HSE06 on r2SCAN geometries run on amorphous In-Ga-Zn oxide (In:Ga:Zn = 5:1:3), O atom (bonded to 2 In, 1 Ga and 1 Zn; 3.60 Å from the defect) at an O vacancy (charge 0; the missing O was bonded to 3 In and 1 Zn; nearest metals In at 1.7 Å, In at 1.8 Å, In at 2.7 Å, Zn at 2.7 Å and In at 3.6 Å) (remark: such values missed their lab check; a learned potential made the glass) finished: nuclear quadrupole coupling constant C_Q of ¹⁷O = 1.72 MHz